DFT results

| Formula | Symmetry | System | Method | Remark | Result |
|---|---|---|---|---|---|
| TiSi2 | Cmcm | Cr diffusing interstitially, axes a < c < b | RPBE on r2SCAN geometries | - | μ(Cr) at the transition state 1.50 μ_B |
| pristine NiSi(010) in the Pnma setting with b as the smallest lattice parameter | - | surface Ni atom (bonded to H and 4 Si, and to C and B of the adsorbate; 0.2 Å above the adsorbate-free surface's top heavy atom) beside intact adsorbed BMe3, coverage 0.89 per nm² | PBEsol ΔSCF on r2SCAN+rVV10 geometries | its lab check passed, but had no case like this; the thin slab distorts; the surface is metastable, as it has a lower form; its calibration, in a metal, may not carry over | binding energy of the Ni 2p3/2 photoemission line (zero at the Fermi level, calibrated using one measured line) 853.12 eV |
| hydroxylated α-Al2O3(0001) surface with 15.3 bridging OH groups per nm² | - | band of the bend of OH bonded to two Al (the 2nd highest in wavenumber of 3 such; one mode per cell) at the reacting site after the step O-H* + SiPh(OMe)3 → O-SiPh(OMe)2* + MeOH, 1.4 nm² cell | PBEsol | not checked against measurements; the product may have lower forms | out-of-plane IR intensity per cell 36 km/mol |
| gas-phase oxidative addition Ir[MeNC(Me)NMe](CO) + CH3CH2I → Ir[MeNC(Me)NMe](C2H5)I(CO) | - | Me-amd: N,N'-dimethylacetamidinate | ωB97X-D3(BJ) | - | entropy change from separated reactants to the transition state on the singlet potential energy surface at 298 K and 1 bar -191.8 J/(mol K); vibrational zero-point component of Δ‡H on the singlet PES referenced to the separated reactants -0.8 kJ mol⁻¹ |
| cubic diamond (C) | - | substitutional Be dopant adjacent to a substitutional Al dopant, charge 0, spin 1/2, about Cs symmetry, nucleus: C with 4 C at 1.53 to 1.54 Å, 2.41 Å from the atom with the most spin, mean of 2 alike | r2SCAN on HSE06 geometries | - | local spin population from Voronoi analysis 0.033 electrons |
| amorphous InGaZnO_x (In/Ga/Zn molar ratio 2/3/1) | - | O atom (bonded to 3 In and 1 Ga; 3.89 Å from the defect) at an O vacancy holding one H (charge +1; as H on metal; the missing O was bonded to 2 In and 2 Ga; nearest metals In at 2.1 Å, Ga at 2.2 Å, Ga at 2.4 Å, In at 2.5 Å and Zn at 2.9 Å) | r2SCAN | not checked against measurements; a learned potential made the glass; without the cell's charged background, about 0.2 eV higher per unit of positive charge; with the core hole its sign may differ | O 1s BE shift (initial state only) vs. mean O BE of the defect-free film 0.01 eV; initial-state contribution to the O 1s binding energy shift, referenced to the same atom with no defect present 0.03 eV |
| cubic BAs | F-43m | H in an interstitial position, net spin 1 μB at charge 0 and 0 μB at charge -1, in a metastable form at charge -1 | r2SCAN | such energies were too low in their lab check | Eem^vert (e⁻ capture, initial q = 0) 0.06 eV; vertical optical ionization energy, electron to the conduction band, initial charge state -1 0.29 eV; vertical transition energy for radiative hole capture, initial charge state -1 1.08 eV; vertical photoionization energy for hole emission from charge state 0 1.32 eV |
| otherwise H-terminated 4H-SiC(11-20) | - | reaction CH3Cl(g) → CH3* + Cl* (dissociative adsorption; CH3 goes to the C atom and Cl to the Si atom) at two bonded surface atoms (bare Si and bare C), 1.07 nm² cell | RPBE//r2SCAN+rVV10 | not checked against measurements | reactant adsorption energy (negative if bound) 0.03 eV; E_rxn of the product vs. separated reactants -2.37 eV |